Calculated properties

amorphous indium gallium zinc oxide with an atomic ratio of In:Ga:Zn = 1:4:1, O atom (bonded to 3 Ga at 1.84 to 1.90 Å), defect-free, quenched sample 8 by HSE06 on r²SCAN geometries (remark: such values missed their lab check; a learned potential made the glass) → electric quadrupole coupling constant C_Q of the O-17 nucleus 6.40 MHz
amorphous indium gallium zinc oxide with an atomic ratio of In:Ga:Zn = 3:1:1, O atom (bonded to 2 In and 2 Zn; 3.58 Å from the defect) at an O vacancy with one H 2.1 Å away (charge -1; as H on metal; the missing O was bonded to 1 In and 3 Zn; the metals nearest to the vacant site are Zn at 1.6 Å, Zn at 1.9 Å, In at 2.0 Å, Zn at 2.7 Å and Zn at 3.3 Å) by HSE06 on r²SCAN geometries (remark: such values missed their lab check; a learned potential made the glass; it may ionize in a larger cell; metals trap two of the electrons, and in HSE06 such forms are almost never as stable as charge +1; the sign means little, as η is near 1) → electric quadrupole coupling constant C_Q of the O-17 nucleus -1.42 MHz
a-In-Zn-O (cation ratio In:Zn = 1:2), O atom (bonded to 1 In and 3 Zn; 3.96 Å from the defect) at interstitial H (charge +1; as a hydroxyl; nearest metals Zn at 2.4 Å, Zn at 2.5 Å, Zn at 2.6 Å, In at 2.7 Å and Zn at 3.0 Å) by LAK on r²SCAN geometries (remark: such values missed their lab check; a learned potential made the glass) → electric quadrupole coupling constant C_Q of the O-17 nucleus 2.51 MHz
a-Ga-Zn-O (cation ratio Ga:Zn = 1:1), O atom (bonded to 3 Ga at 1.85 to 1.89 Å), defect-free, quenched sample 6 by HSE06 on r²SCAN geometries (remark: such values missed their lab check; a learned potential made the glass) → electric quadrupole coupling constant C_Q of the O-17 nucleus 6.53 MHz
amorphous In-Ga-Zn oxide (In:Ga:Zn = 3:1:2), O atom (bonded to 3 In and 1 Ga; 2.97 Å from the defect) at an O vacancy with one H 4.4 Å away (charge -1; as H on metal; the missing O was bonded to 3 In; the metals nearest to the vacant site are In at 1.5 Å, In at 2.2 Å, Ga at 2.5 Å, In at 2.7 Å and In at 3.5 Å) by HSE06 on r²SCAN geometries (remark: such values missed their lab check; a learned potential made the glass; it may ionize in a larger cell; metals trap two of the electrons, and in HSE06 such forms are almost never as stable as charge +1; includes a lasting rearrangement of the glass) → electric quadrupole coupling constant C_Q of the O-17 nucleus 2.89 MHz
amorphous InGaZnO4, O atom (bonded to 2 In and 2 Zn; to 2 In and 1 Zn without the defect; 2.67 Å from the defect) at an O vacancy holding one H (charge -1; as H on metal; the missing O was bonded to 1 Ga and 3 Zn; nearest metals Zn at 1.6 Å, Zn at 1.8 Å, Ga at 1.9 Å, Zn at 2.0 Å and In at 3.4 Å) by r2SCAN (remark: such values missed their lab check; a learned potential made the glass; metals trap two of the electrons, and in HSE06 such forms are almost never as stable as charge +1) → electric quadrupole coupling constant C_Q of the O-17 nucleus -3.42 MHz, quadrupolar asymmetry parameter ηQ 0.18
amorphous indium gallium zinc oxide with an atomic ratio of In:Ga:Zn = 10:1:1, O atom (bonded to 3 In and 1 Zn at 2.00 to 2.21 Å), defect-free, quenched sample 5 by r2SCAN (remark: such values missed their lab check; a learned potential made the glass) → electric quadrupole coupling constant C_Q of the O-17 nucleus -1.81 MHz, quadrupolar asymmetry parameter ηQ 0.77
amorphous indium gallium zinc oxide with an atomic ratio of In:Ga:Zn = 2:1:3, O atom (bonded to 1 In and 2 Ga; 3.34 Å from the defect) at interstitial H (charge +1; as a hydroxyl; nearest metals Ga at 2.4 Å, Zn at 2.6 Å, Zn at 2.7 Å, In at 2.7 Å and Ga at 3.0 Å) by HSE06 on r²SCAN geometries (remark: such values missed their lab check; a learned potential made the glass) → electric quadrupole coupling constant C_Q of the O-17 nucleus 5.06 MHz
a-Ga-Zn-O (cation ratio Ga:Zn = 2:1), O atom (bonded to 3 Ga; 3.69 Å from the defect) (the lower in coupling of 2 such) at interstitial H (charge +1; as a hydroxyl; nearest metals Zn at 2.3 Å, Ga at 2.4 Å, Zn at 2.5 Å, Ga at 2.7 Å and Ga at 3.2 Å) by r2SCAN (remark: such values missed their lab check; a learned potential made the glass; includes a lasting rearrangement of the glass) → electric quadrupole coupling constant C_Q of the O-17 nucleus 4.94 MHz, quadrupolar asymmetry parameter ηQ 0.09
a-In-Ga-O (cation ratio In:Ga = 2:1), O atom (neighbours In at 2.11 Å (which has 5 O), In at 2.12 Å (6 O), In at 2.29 Å (5 O), In at 2.57 Å (6 O); 2.57 Å from the defect) at an O vacancy (charge 0; the missing O was bonded to 3 In; nearest metals In at 1.6 Å, In at 1.9 Å, In at 2.3 Å, In at 3.3 Å and In at 3.5 Å) by HSE06 on r²SCAN geometries (remark: such values missed their lab check; a learned potential made the glass) → electric quadrupole coupling constant C_Q of the O-17 nucleus -3.67 MHz, quadrupolar asymmetry parameter ηQ 0.50
a-In-Zn-O (cation ratio In:Zn = 2:1), O atom (bonded to 4 In; 3.79 Å from the defect) at interstitial H (charge +1; as a hydroxyl; nearest metals In at 2.6 Å, In at 2.6 Å, In at 2.6 Å, In at 2.7 Å and Zn at 2.8 Å) by HSE06 on r²SCAN geometries (remark: such values missed their lab check; a learned potential made the glass; includes a lasting rearrangement of the glass) → electric quadrupole coupling constant C_Q of the O-17 nucleus -3.29 MHz
amorphous In-Ga-Zn oxide (In:Ga:Zn = 2:1:2), O atom (bonded to 2 In and 1 Zn; to 3 In and 1 Zn without the defect; 2.66 Å from the defect) at an O vacancy (charge +2; the missing O was bonded to 1 In, 1 Ga and 2 Zn; nearest metals Ga at 2.1 Å, Zn at 2.4 Å, In at 2.6 Å, Zn at 2.8 Å and In at 3.1 Å) by r2SCAN (remark: such values missed their lab check; a learned potential made the glass; includes a lasting rearrangement of the glass) → electric quadrupole coupling constant C_Q of the O-17 nucleus 4.20 MHz, quadrupolar asymmetry parameter ηQ 0.59